Simulation summary

cubic SrTiO<sub>3</sub>, yttrium on the strontium site (Y<sub>Sr</sub>), Δμ<sub>i</sub> = 0 for all elements, relative to the elemental phases by r2SCAN with HSE06 band edges (remark: not checked against measurements) -> formation energy ΔE<sub>f</sub> with the Fermi level at the center of the bandgap -1.95 eV, defect charge state q (E<sub>F</sub> at midgap) 1 e
2H-MoSe<sub>2</sub>, nitrogen interstitial (N<sub>i</sub>), Δμ<sub>i</sub> = 0 for all elements, relative to the elemental phases by rev-vdW-DF2 with HSE06 band edges (remark: a lower state may be missing; not checked against measurements) -> formation energy ΔE<sub>f</sub> with the Fermi level at the center of the bandgap 2.24 eV, defect charge state q (E<sub>F</sub> at midgap) -1 e
tetragonal ZrSiO<sub>4</sub> (I4<sub>1</sub>/amd), aluminum on the zirconium site (Al<sub>Zr</sub>), Δμ<sub>i</sub> = 0 for all elements, relative to the elemental phases by rev-vdW-DF2 with HSE06 band edges (remark: not checked against measurements) -> formation energy ΔE<sub>f</sub> with the Fermi level at the center of the bandgap 3.86 eV, defect charge state q (E<sub>F</sub> at midgap) -1 e
hafnon (HfSiO<sub>4</sub>), phosphorus on the hafnium site (P<sub>Hf</sub>), Δμ<sub>i</sub> = 0 for all elements, relative to the elemental phases by rev-vdW-DF2 with HSE06 band edges (remark: not checked against measurements) -> formation energy ΔE<sub>f</sub> with the Fermi level at the center of the bandgap 9.42 eV, defect charge state q (E<sub>F</sub> at midgap) -1 e
rhombohedral Sb2Te3 (R-3m), W on Sb's site, with the pure elements as reservoirs by HSE06 (remark: an unsure finite-size correction; a hybrid suits this metal reservoir poorly; not checked against measurements) -> formation energy ΔE<sub>f</sub> with the Fermi level at the center of the bandgap 1.20 eV, defect charge state q (E<sub>F</sub> at midgap) 0.00 e, formation energy at the VBM for charge state 0 1.20 eV
A-type La<sub>2</sub>O<sub>3</sub>, sodium interstitial (Na<sub>i</sub>), Δμ<sub>i</sub> = 0 for all elements, relative to the elemental phases by rev-vdW-DF2 with HSE06 band edges (remark: a lower state may be missing; not checked against measurements) -> formation energy ΔE<sub>f</sub> with the Fermi level at the center of the bandgap 0.78 eV, defect charge state q (E<sub>F</sub> at midgap) 1 e
wurtzite GaN, carbon on the nitrogen site (C<sub>N</sub>), Δμ<sub>i</sub> = 0 for all elements, relative to the elemental phases by rev-vdW-DF2 with HSE06 band edges (remark: not checked against measurements) -> formation energy ΔE<sub>f</sub> with the Fermi level at the center of the bandgap 3.15 eV, defect charge state q (E<sub>F</sub> at midgap) -1 e
Si2CN4 (Aea2), interstitial B, with the pure elements as reservoirs by HSE06 (remark: a lower state may be missing; not checked against measurements) -> formation energy ΔE<sub>f</sub> with the Fermi level at the center of the bandgap 2.88 eV, defect charge state q (E<sub>F</sub> at midgap) 1 e, formation energy at the VBM for charge state +3 -2.30 eV, formation energy at the VBM for charge state +1 -0.03 eV, formation energy at the VBM for charge state 0 2.92 eV, formation energy at the VBM for charge state -1 6.31 eV
ceria (CeO<sub>2</sub>) (Fm-3m), sodium interstitial (Na<sub>i</sub>), Δμ<sub>i</sub> = 0 for all elements, relative to the elemental phases by r2SCAN with HSE06 band edges (remark: a lower state may be missing; not checked against measurements) -> formation energy ΔE<sub>f</sub> with the Fermi level at the center of the bandgap -0.40 eV, defect charge state q (E<sub>F</sub> at midgap) 1 e
α-TeO2 (P41212), Y on Te's site, with the pure elements as reservoirs by rev-vdW-DF2 with HSE06 band edges (remark: not converged with the cell's size; not checked against measurements) -> formation energy ΔE<sub>f</sub> with the Fermi level at the center of the bandgap -6.74 eV, defect charge state q (E<sub>F</sub> at midgap) -1 e
YAG (Y3Al5O12) (Ia-3d), La on Y's site, with the pure elements as reservoirs by r2SCAN with HSE06 band edges (remark: not checked against measurements) -> formation energy ΔE<sub>f</sub> with the Fermi level at the center of the bandgap 0.96 eV, defect charge state q (E<sub>F</sub> at midgap) 0.00 e
rhombohedral LiNbO<sub>3</sub> (R3c), antimony on the niobium site (Sb<sub>Nb</sub>), Δμ<sub>i</sub> = 0 for all elements, relative to the elemental phases by r2SCAN with HSE06 band edges (remark: not checked against measurements) -> formation energy ΔE<sub>f</sub> with the Fermi level at the center of the bandgap 4.92 eV, defect charge state q (E<sub>F</sub> at midgap) 0.00 e
monoclinic HfZrO<sub>4</sub> (P2<sub>1</sub>), boron on the hafnium site (B<sub>Hf</sub>), ordered alloy, chemical potentials referenced to the elemental phases by r2SCAN with HSE06 band edges (remark: not checked against measurements) -> formation energy ΔE<sub>f</sub> with the Fermi level at the center of the bandgap 5.69 eV, defect charge state q (E<sub>F</sub> at midgap) -1 e
GeAsSe (Pnna), P on Se's site, with the pure elements as reservoirs by rev-vdW-DF2 with HSE06 band edges (remark: not checked against measurements) -> formation energy ΔE<sub>f</sub> with the Fermi level at the center of the bandgap 1.36 eV, defect charge state q (E<sub>F</sub> at midgap) -1 e
monoclinic As2Se3 (P21/c), interstitial O, with the pure elements as reservoirs by rev-vdW-DF2 with HSE06 band edges (remark: a lower state may be missing; not checked against measurements) -> formation energy ΔE<sub>f</sub> with the Fermi level at the center of the bandgap -0.75 eV, defect charge state q (E<sub>F</sub> at midgap) 0.00 e
4H-SiC, boron interstitial (B<sub>i</sub>), Δμ<sub>i</sub> = 0 for all elements, relative to the elemental phases by r2SCAN with HSE06 band edges (remark: a lower state may be missing; not checked against measurements) -> formation energy ΔE<sub>f</sub> with the Fermi level at the center of the bandgap 5.39 eV, defect charge state q (E<sub>F</sub> at midgap) 1 e
monoclinic InAl<sub>7</sub>N<sub>8</sub> (Cm), chromium on the indium site (Cr<sub>In</sub>), ordered alloy, chemical potentials referenced to the elemental phases by HSE06 (remark: a hybrid suits this metal reservoir poorly; not checked against measurements) -> formation energy ΔE<sub>f</sub> with the Fermi level at the center of the bandgap -0.92 eV, defect charge state q (E<sub>F</sub> at midgap) 1 e, formation energy at the VBM for charge state +2 -3.29 eV, formation energy at the VBM for charge state +1 -3.20 eV, formation energy at the VBM for charge state 0 -0.68 eV, formation energy at the VBM for charge state -1 2.87 eV
zinc blende ZnTe, magnesium interstitial (Mg<sub>i</sub>), Δμ<sub>i</sub> = 0 for all elements, relative to the elemental phases by r2SCAN+rVV10 with HSE06 band edges (remark: a lower state may be missing; not checked against measurements) -> formation energy ΔE<sub>f</sub> with the Fermi level at the center of the bandgap 1.16 eV, defect charge state q (E<sub>F</sub> at midgap) 2 e
ScAl7N8 (Cm), Sb on Sc's site, an ordered alloy, with the pure elements as reservoirs by r2SCAN with HSE06 band edges (remark: not checked against measurements) -> formation energy ΔE<sub>f</sub> with the Fermi level at the center of the bandgap 5.59 eV, defect charge state q (E<sub>F</sub> at midgap) 2 e
B3 AlSb, manganese on the aluminum site (Mn<sub>Al</sub>), Δμ<sub>i</sub> = 0 for all elements, relative to the elemental phases by r2SCAN+rVV10 with HSE06 band edges (remark: not checked against measurements) -> formation energy ΔE<sub>f</sub> with the Fermi level at the center of the bandgap 0.55 eV, defect charge state q (E<sub>F</sub> at midgap) -1 e
ferroelectric LiTaO3 (R3c), La on Ta's site, with the pure elements as reservoirs by r2SCAN with HSE06 band edges (remark: not converged with the cell's size; not checked against measurements) -> formation energy ΔE<sub>f</sub> with the Fermi level at the center of the bandgap 2.92 eV, defect charge state q (E<sub>F</sub> at midgap) -2 e
Ta3N5 (Cmcm), C on Ta's site, on the 8f site with 6 N neighbours at a mean 2.09 Å, with the pure elements as reservoirs by HSE06 (remark: a hybrid suits this metal reservoir poorly; not checked against measurements) -> formation energy ΔE<sub>f</sub> with the Fermi level at the center of the bandgap 6.62 eV, defect charge state q (E<sub>F</sub> at midgap) -1 e, formation energy at the VBM for charge state +3 3.72 eV, formation energy at the VBM for charge state -1 7.76 eV
ZrO2 (P42/nmc), vanadium (V, which isn't a vacancy) on Zr's site, with the pure elements as reservoirs by r2SCAN with HSE06 band edges (remark: not checked against measurements) -> formation energy ΔE<sub>f</sub> with the Fermi level at the center of the bandgap 3.76 eV, defect charge state q (E<sub>F</sub> at midgap) 1 e
beta-Ga2O3 (C2/m), interstitial Ar, with the pure elements as reservoirs by rev-vdW-DF2 with HSE06 band edges (remark: a lower state may be missing; not checked against measurements) -> formation energy ΔE<sub>f</sub> with the Fermi level at the center of the bandgap 6.35 eV, defect charge state q (E<sub>F</sub> at midgap) 0.00 e